Relaxed structures from a DFT study of cyclo[CH(CH2CH3)CH2CH2CH2CH2] adsorbed on Al/Ru-terminated RuAl(110)

They can include metastable forms and reference structures, such as a clean host or a free molecule. Learned potentials proposed many of the starting structures, and made any amorphous part.

A slab (Al32C7H14Ru32), relaxed in rev-vdW-DF2 with the first 32 atoms held:
85
Lattice="10.3674 0 0 -3.4558 9.7744 0 0 0 25" pbc="T T F"
Ru 0.864 1.222 6
Al 3.456 1.222 6
Ru 6.048 1.222 6
Al 8.639 1.222 6
Al 0 3.665 6
Ru 2.592 3.665 6
Al 5.184 3.665 6
Ru 7.776 3.665 6
Ru -0.864 6.109 6
Al 1.728 6.109 6
Ru 4.32 6.109 6
Al 6.912 6.109 6
Al -1.728 8.553 6
Ru 0.864 8.553 6
Al 3.456 8.553 6
Ru 6.048 8.553 6
Al 0 0 8.116
Ru 2.592 0 8.116
Al 5.184 0 8.116
Ru 7.776 0 8.116
Ru -0.864 2.444 8.116
Al 1.728 2.444 8.116
Ru 4.32 2.444 8.116
Al 6.912 2.444 8.116
Al -1.728 4.887 8.116
Ru 0.864 4.887 8.116
Al 3.456 4.887 8.116
Ru 6.048 4.887 8.116
Ru -2.592 7.331 8.116
Al 0 7.331 8.116
Ru 2.592 7.331 8.116
Al 5.184 7.331 8.116
Ru 0.872 1.217 10.202
Al 3.463 1.233 10.226
Ru 6.053 1.22 10.21
Al 8.644 1.229 10.211
Al -0.006 3.659 10.214
Ru 2.589 3.671 10.208
Al 5.175 3.652 10.223
Ru 7.766 3.673 10.213
Ru -0.862 6.105 10.208
Al 1.733 6.117 10.212
Ru 4.33 6.102 10.213
Al 6.92 6.122 10.221
Al -1.735 8.544 10.229
Al 3.45 8.545 10.214
Ru 0.854 8.561 10.203
Ru 6.042 8.553 10.208
Al 0.001 0.007 12.312
Ru 2.596 0.006 12.313
Ru 7.78 0.003 12.297
Al 1.715 2.449 12.313
Ru 4.318 2.44 12.345
Al 6.906 2.443 12.339
Ru 9.495 2.446 12.311
Al -1.725 4.892 12.339
Ru 0.864 4.892 12.298
Al 3.455 4.881 12.338
Ru 6.048 4.891 12.293
Al 0.005 7.333 12.31
Ru 2.595 7.324 12.313
Al 5.183 7.336 12.341
Ru 7.771 7.33 12.344
Al 1.737 9.764 12.318
H 2.516 0.077 14.349
H 4.102 2.15 14.464
H -2.297 7.569 14.456
H -0.23 6.748 15.251
H -3.202 9.682 15.306
H 0.947 8.816 15.42
C 2.452 0.072 15.493
H 1.831 2.134 15.563
C 3.992 2.126 15.583
C -2.168 7.739 15.568
H 4.08 3.164 15.931
C -2.357 9.229 15.852
C 2.651 1.508 15.96
H 4.847 1.549 15.963
C -0.707 7.441 15.964
C 0.015 8.815 16.008
H 7.462 7.088 16.056
H -0.668 6.948 16.947
H -2.541 9.384 16.932
H 0.289 9.076 17.045
H 2.545 1.522 17.062

A slab (Al32C7H14Ru32), relaxed in rev-vdW-DF2 with the first 32 atoms held:
85
Lattice="10.3674 0 0 -3.4558 9.7744 0 0 0 25" pbc="T T F"
Ru 0.864 1.222 6
Al 3.456 1.222 6
Ru 6.048 1.222 6
Al 8.639 1.222 6
Al 0 3.665 6
Ru 2.592 3.665 6
Al 5.184 3.665 6
Ru 7.776 3.665 6
Ru -0.864 6.109 6
Al 1.728 6.109 6
Ru 4.32 6.109 6
Al 6.912 6.109 6
Al -1.728 8.553 6
Ru 0.864 8.553 6
Al 3.456 8.553 6
Ru 6.048 8.553 6
Al 0 0 8.116
Ru 2.592 0 8.116
Al 5.184 0 8.116
Ru 7.776 0 8.116
Ru -0.864 2.444 8.116
Al 1.728 2.444 8.116
Ru 4.32 2.444 8.116
Al 6.912 2.444 8.116
Al -1.728 4.887 8.116
Ru 0.864 4.887 8.116
Al 3.456 4.887 8.116
Ru 6.048 4.887 8.116
Ru -2.592 7.331 8.116
Al 0 7.331 8.116
Ru 2.592 7.331 8.116
Al 5.184 7.331 8.116
Ru 0.873 1.216 10.203
Al 3.463 1.232 10.226
Ru 6.054 1.22 10.209
Al 8.645 1.229 10.212
Al -0.005 3.659 10.214
Ru 2.59 3.67 10.209
Al 5.175 3.652 10.223
Ru 7.766 3.672 10.212
Ru -0.861 6.104 10.207
Al 1.734 6.116 10.211
Ru 4.33 6.102 10.213
Al 6.92 6.121 10.221
Al -1.734 8.543 10.229
Al 3.452 8.545 10.214
Ru 0.856 8.56 10.202
Ru 6.043 8.553 10.208
Al 0.001 0.005 12.315
Ru 2.595 0.005 12.314
Ru 7.78 0.002 12.297
Al 1.716 2.449 12.316
Ru 4.318 2.438 12.345
Al 6.907 2.442 12.339
Ru 9.495 2.446 12.312
Al -1.723 4.891 12.338
Ru 0.865 4.891 12.298
Al 3.457 4.88 12.339
Ru 6.05 4.889 12.293
Al 0.006 7.333 12.306
Ru 2.596 7.323 12.312
Al 5.185 7.335 12.341
Ru 7.772 7.329 12.344
Al 1.737 9.762 12.315
H 2.551 0.035 14.352
H -2.266 7.53 14.448
H 4.124 2.125 14.463
H -0.203 6.66 15.22
H 0.989 8.721 15.345
H -3.145 9.635 15.351
C 2.513 0.004 15.497
H 1.904 2.066 15.641
C 4.063 2.053 15.584
C -2.123 7.68 15.562
H 4.93 1.455 15.902
C -0.662 7.362 15.937
C -2.294 9.166 15.872
C 2.735 1.427 15.992
H 4.175 3.074 15.972
H 7.506 7.027 16.047
C 0.079 8.727 15.966
H -0.616 6.873 16.922
H 0.396 8.974 16.994
H -2.455 9.304 16.958
H 2.668 1.413 17.097

A slab (Al32C7H14Ru32), relaxed in rev-vdW-DF2 with the first 32 atoms held:
85
Lattice="10.3674 0 0 -3.4558 9.7744 0 0 0 25" pbc="T T F"
Ru 0.864 1.222 6
Al 3.456 1.222 6
Ru 6.048 1.222 6
Al 8.639 1.222 6
Al 0 3.665 6
Ru 2.592 3.665 6
Al 5.184 3.665 6
Ru 7.776 3.665 6
Ru -0.864 6.109 6
Al 1.728 6.109 6
Ru 4.32 6.109 6
Al 6.912 6.109 6
Al -1.728 8.553 6
Ru 0.864 8.553 6
Al 3.456 8.553 6
Ru 6.048 8.553 6
Al 0 0 8.116
Ru 2.592 0 8.116
Al 5.184 0 8.116
Ru 7.776 0 8.116
Ru -0.864 2.444 8.116
Al 1.728 2.444 8.116
Ru 4.32 2.444 8.116
Al 6.912 2.444 8.116
Al -1.728 4.887 8.116
Ru 0.864 4.887 8.116
Al 3.456 4.887 8.116
Ru 6.048 4.887 8.116
Ru -2.592 7.331 8.116
Al 0 7.331 8.116
Ru 2.592 7.331 8.116
Al 5.184 7.331 8.116
Ru 0.862 1.217 10.206
Al 3.46 1.224 10.216
Ru 6.051 1.22 10.213
Al 8.64 1.225 10.21
Al 0.002 3.667 10.227
Ru 2.587 3.664 10.199
Al 5.18 3.66 10.218
Ru 7.775 3.666 10.213
Ru -0.858 6.103 10.211
Al 1.732 6.111 10.227
Ru 4.326 6.114 10.199
Al 6.917 6.114 10.209
Al -1.728 8.547 10.216
Al 3.451 8.546 10.228
Ru 0.866 8.552 10.211
Ru 6.045 8.558 10.21
Ru 2.589 0.008 12.301
Ru 7.787 0.017 12.303
Al 1.718 2.447 12.308
Ru 4.316 2.436 12.325
Ru 9.494 2.427 12.307
Al 6.901 2.451 12.343
Al -1.713 4.883 12.34
Ru 0.872 4.895 12.337
Al 3.475 4.881 12.27
Ru 6.063 4.898 12.296
Al -0.015 7.34 12.323
Ru 2.587 7.321 12.344
Al 5.173 7.338 12.324
Ru 7.764 7.325 12.31
Al -3.447 9.767 12.342
Al 1.733 9.767 12.337
H 1.408 4.853 14.386
H 2.715 7.005 14.365
H 3.668 3.106 14.709
H 4.352 5.29 15.035
H 1.401 2.575 15.342
C 1.397 4.775 15.519
C 2.486 7.124 15.473
H 1.48 7.57 15.527
H 3.482 9.054 15.601
C 3.402 3.441 15.74
H 0.375 5.022 15.841
C 1.874 3.381 15.926
C 3.795 4.928 15.92
H 4.546 7.672 15.936
C 2.471 5.721 16.074
C 3.525 8.061 16.074
H 3.938 2.768 16.424
H 4.46 5.078 16.783
H 1.622 3.205 16.986
H 2.257 5.84 17.156
H 3.354 8.187 17.155

A slab (Al32C7H14Ru32), relaxed in rev-vdW-DF2 with the first 32 atoms held:
85
Lattice="10.3674 0 0 -3.4558 9.7744 0 0 0 25" pbc="T T F"
Ru 0.864 1.222 6
Al 3.456 1.222 6
Ru 6.048 1.222 6
Al 8.639 1.222 6
Al 0 3.665 6
Ru 2.592 3.665 6
Al 5.184 3.665 6
Ru 7.776 3.665 6
Ru -0.864 6.109 6
Al 1.728 6.109 6
Ru 4.32 6.109 6
Al 6.912 6.109 6
Al -1.728 8.553 6
Ru 0.864 8.553 6
Al 3.456 8.553 6
Ru 6.048 8.553 6
Al 0 0 8.116
Ru 2.592 0 8.116
Al 5.184 0 8.116
Ru 7.776 0 8.116
Ru -0.864 2.444 8.116
Al 1.728 2.444 8.116
Ru 4.32 2.444 8.116
Al 6.912 2.444 8.116
Al -1.728 4.887 8.116
Ru 0.864 4.887 8.116
Al 3.456 4.887 8.116
Ru 6.048 4.887 8.116
Ru -2.592 7.331 8.116
Al 0 7.331 8.116
Ru 2.592 7.331 8.116
Al 5.184 7.331 8.116
Ru 0.866 1.222 10.21
Al 3.45 1.215 10.228
Ru 6.045 1.227 10.21
Al 8.639 1.217 10.216
Al 0.003 3.668 10.215
Ru 2.595 3.664 10.213
Al 5.184 3.669 10.21
Ru 7.773 3.661 10.206
Ru -0.87 6.108 10.2
Al 1.724 6.104 10.217
Ru 4.318 6.109 10.213
Al 6.913 6.111 10.228
Ru 6.053 8.547 10.21
Al -1.725 8.555 10.227
Ru 0.869 8.557 10.2
Al 3.461 8.557 10.209
Al 5.172 0.006 12.325
Al 10.35 0.01 12.321
Al 1.733 2.435 12.336
Al 6.92 2.437 12.341
Ru -0.867 2.454 12.301
Ru 4.331 2.461 12.303
Ru 0.859 4.877 12.322
Al 3.444 4.895 12.343
Ru 6.037 4.871 12.307
Al 8.628 4.893 12.31
Ru -2.585 7.34 12.337
Al 0.019 7.323 12.276
Ru 2.606 7.341 12.297
Al 5.198 7.327 12.34
Ru -0.869 9.765 12.344
Ru 4.307 9.769 12.309
H -2.09 7.334 14.381
H -0.759 9.468 14.364
H 0.13 5.548 14.775
H 0.832 7.731 15.069
H 8.207 5.07 15.364
H 1.455 0.294 15.504
C -2.13 7.27 15.515
C -1.003 9.602 15.468
H 3.484 1.739 15.591
C -0.152 5.907 15.792
H 7.213 7.539 15.81
C -1.684 5.874 15.948
H 4.516 0.34 15.953
C 0.261 7.391 15.954
C 3.502 0.75 16.074
C -1.052 8.205 16.08
H 0.358 5.24 16.502
H 0.919 7.545 16.822
H -1.96 5.716 17.004
H 3.319 0.891 17.152
H -1.282 8.336 17.158

A slab (Al32C7H14Ru32), relaxed in rev-vdW-DF2 with the first 32 atoms held:
85
Lattice="10.3674 0 0 -3.4558 9.7744 0 0 0 25" pbc="T T F"
Ru 0.864 1.222 6
Al 3.456 1.222 6
Ru 6.048 1.222 6
Al 8.639 1.222 6
Al 0 3.665 6
Ru 2.592 3.665 6
Al 5.184 3.665 6
Ru 7.776 3.665 6
Ru -0.864 6.109 6
Al 1.728 6.109 6
Ru 4.32 6.109 6
Al 6.912 6.109 6
Al -1.728 8.553 6
Ru 0.864 8.553 6
Al 3.456 8.553 6
Ru 6.048 8.553 6
Al 0 0 8.116
Ru 2.592 0 8.116
Al 5.184 0 8.116
Ru 7.776 0 8.116
Ru -0.864 2.444 8.116
Al 1.728 2.444 8.116
Ru 4.32 2.444 8.116
Al 6.912 2.444 8.116
Al -1.728 4.887 8.116
Ru 0.864 4.887 8.116
Al 3.456 4.887 8.116
Ru 6.048 4.887 8.116
Ru -2.592 7.331 8.116
Al 0 7.331 8.116
Ru 2.592 7.331 8.116
Al 5.184 7.331 8.116
Ru 0.865 1.223 10.209
Al 3.45 1.215 10.227
Ru 6.044 1.227 10.211
Al 8.639 1.217 10.214
Al 0.004 3.669 10.216
Ru 2.595 3.664 10.213
Al 5.184 3.669 10.21
Ru 7.773 3.661 10.205
Ru -0.869 6.109 10.199
Al 1.724 6.103 10.218
Ru 4.318 6.11 10.212
Al 6.913 6.111 10.227
Ru 6.053 8.546 10.209
Al -1.724 8.556 10.229
Ru 0.87 8.557 10.201
Al 3.461 8.557 10.21
Al 5.177 0.005 12.33
Al 10.356 0.007 12.316
Al 1.733 2.436 12.335
Al 6.919 2.438 12.34
Ru -0.867 2.451 12.301
Ru 4.33 2.457 12.301
Ru 0.861 4.879 12.325
Al 3.446 4.893 12.342
Ru 6.037 4.871 12.306
Al 8.63 4.89 12.307
Ru -2.587 7.336 12.338
Al 0.015 7.324 12.276
Ru 2.605 7.34 12.296
Al 5.196 7.327 12.34
Ru -0.864 9.767 12.347
Ru 4.311 9.77 12.309
H -2.148 7.266 14.394
H -1.071 9.513 14.439
H 0.207 5.555 14.723
H 0.713 7.8 14.976
H 8.31 4.969 15.299
H 0.122 0.07 15.521
H 1.046 1.585 15.539
C -2.16 7.161 15.526
C -1.168 9.566 15.57
C -0.095 5.906 15.739
H 7.173 7.346 15.847
H 3.181 0.345 15.906
C 1.022 0.557 15.931
C -1.623 5.781 15.905
C 0.226 7.413 15.89
C -1.125 8.136 16.103
H 0.456 5.275 16.451
H 0.924 7.615 16.716
H 0.905 0.612 17.025
H -1.879 5.57 16.957
H -1.322 8.194 17.193
